According to DFT (r2SCAN), H_i near the a-HfO<sub>2</sub>/a-SiO<sub>2</sub> interface (z = 4.0 Å into a-HfO<sub>2</sub> (z = 0 at interface 2), nearest bonded atoms 1 O at q = +1 and 3 Hf at q = -1) (remark: one site in one model; a metastable level in HSE06; the H stays a proton, with its electrons on the stack's own atoms; not converged with the cell's size; the same calculation in HSE06 missed its lab check) has a thermodynamic transition level ε(+1/0) relative to the valence band maximum of amorphous HfO<sub>2</sub> of 4.20 eV.

At the hybrid DFT (HSE06) level, missing O atom near the interface of amorphous HfO<sub>2</sub> with amorphous Al<sub>2</sub>O<sub>3</sub> (3.1 Å from interface 2 in a-Al<sub>2</sub>O<sub>3</sub>, coordinated by 3 Al) (remark: one site in one model; a metastable level; the defect moves or rebonds away from this site; not converged with the cell's size; a lower structure may be missing; this method missed its lab check) shows a thermodynamic transition level ε(+2/+1) relative to the valence band maximum of amorphous HfO<sub>2</sub> of 4.30 eV, an E<sub>CBM</sub>(a-HfO<sub>2</sub>) − ε(+2/+1) of 1.25 eV, a thermodynamic transition level ε(+2/+1) relative to the valence band maximum of amorphous Al<sub>2</sub>O<sub>3</sub> of 4.18 eV and an E<sub>CBM</sub>(a-Al<sub>2</sub>O<sub>3</sub>) − ε(+2/+1) of 1.26 eV.